Calculations on Ti3Co3Ge2Si [P-6] (-2% biaxial strain in the (0001) plane) with PBE yield a density of states within about 0.2 eV of the Fermi energy of 0.685 states/eV per atom.

With r2SCAN, we obtain for ZrTiO4 [Pmn2_1] an average electron effective mass of 1.01 m0.